DFT results

## Ruddlesden–Popper dipotassium nickel tetrafluoride
r²SCAN+U results
magnetic moment per atom: 0.00 μB per atom

## orthorhombic Ba2CdBiAs (space group Cmc21, orthorhombic)
r²SCAN+rVV10 results
EFG Vzz (Cd): -5.16 ×10²¹ V/m²
cadmium electric field gradient (EFG) asymmetry parameter: 0.39
EFG Vzz (Bi): -56.0 ×10²¹ V/m²
bismuth electric field gradient (EFG) asymmetry parameter: 0.60
size of the Bi NMR quadrupolar coupling CQ: 571 MHz
highest nuclear quadrupole resonance frequency of bismuth: 92.3 MHz

## Ba2CaCu3F14 (space group C2/c)
DFT (r2SCAN) results
single-crystal elastic constant C44: 32.7 GPa
single-crystal elastic constant C55: 26.0 GPa
single-crystal elastic constant C66: 33.3 GPa
single-crystal elastic constant C15: -0.9 GPa
single-crystal elastic constant C25: -2.7 GPa
single-crystal elastic constant C35: 2.2 GPa

## orthorhombic Ca3Au9Sn2 (space group Immm, orthorhombic)
DFT (r2SCAN) results
Au 5d electron count per atom (filled states): 9.8
EF-referenced center of mass of the occupied Au 5d partial DOS: -4.60 eV
Sn 5s electron count per atom (filled states): 1.7
EF-referenced center of mass of the occupied Sn 5s partial DOS: -7.42 eV
Sn 5p electron count per atom (filled states): 3.0
EF-referenced center of mass of the occupied Sn 5p partial DOS: -3.67 eV

## cubic Sr3Ni4Ge4 (space group I-43m, cubic)
DFT (r2SCAN) results
ε2 at 3 eV excluding the intraband (Drude) term: 9.0
ε2 at 5 eV excluding the intraband (Drude) term: 7.0

## monoclinic PrTa3O9 (space group P21/m, monoclinic)
r²SCAN shifted to the HSE06 gap results
remark: 4f levels left out
photon energy hν at the 1 per micron onset of direct absorption: 4.97 eV
calculated blueshift of the absorption onset from the bandgap: 0.20 eV
photon energy hν at the 10 per micron onset of direct absorption: 5.13 eV
coefficient of direct absorption for 589 nm light: 0.00 per μm
η_max of an ideal 0.5 μm thick solar cell (direct transitions only): 0.0 %

## orthorhombic CaMg3Zn4 (space group Pmma, orthorhombic)
DFT (r2SCAN) results
EFG Vzz (Ca): 1.05 ×10²¹ V/m²
calcium electric field gradient (EFG) asymmetry parameter: 0.60
size of the Ca NMR quadrupolar coupling CQ: 1.04 MHz
highest nuclear quadrupole resonance frequency of calcium: 0.215 MHz

## orthorhombic CaFeGaO4 (space group Cmcm, orthorhombic)
r²SCAN+U results
calculated direct gap Eg^dir: 3.03 eV

## rhombohedral TlPbSeI (space group R3m, rhombohedral)
hybrid DFT (HSE06) results
calculated bandgap energy: 1.30 eV

## orthorhombic Ca6Ni2Au (space group Immm, orthorhombic)
DFT (r2SCAN) results
ε2 at 0.5 eV excluding the intraband (Drude) term: 68
ε2 at 0.75 eV excluding the intraband (Drude) term: 57
ε2 at 1 eV excluding the intraband (Drude) term: 30
ε2 at 1.25 eV excluding the intraband (Drude) term: 20
ε2 at 1.5 eV excluding the intraband (Drude) term: 17
ε2 at 2 eV excluding the intraband (Drude) term: 9.7

## SnS2 (space group I-42d)
r²SCAN+rVV10 results
energy above the convex hull: 108 meV atom⁻¹
atomization energy per atom: 3.62 eV/atom
density ρ: 3.74 g/cm³
E_form (SOC): -0.410 eV/atom
observed: SnS2 (P-3m1): cohesive energy 3.49 eV per atom (heats of formation), density 4.6 g/cm³, formation enthalpy -167 kJ/mol (298 K)

## NbNi2Cu (space group Pmmn)
DFT (r2SCAN) results
V/N: 12.4 Å³/atom

## monoclinic Y5CuW8O32 (space group C2, monoclinic)
hybrid DFT (HSE06) results
calculated bandgap energy: 1.95 eV

## hexagonal Y3SnN2 (space group P63/mmc, hexagonal)
DFT (r2SCAN) results
Re(ε) at 633 nm: -3.4
imaginary permittivity ε″ at 633 nm: 13

## monoclinic Sr4PdAu (space group C2/c, monoclinic)
r²SCAN+rVV10 results
density of states at the Fermi energy: 0.69 per eV per atom

## orthorhombic BaSr2Ga (space group Cmcm, orthorhombic)
DFT (r2SCAN) results
average Bader volume of Ba: 42.1 Å3
average Bader volume of Sr: 33.1 Å3
average Bader volume of Ga: 65.4 Å3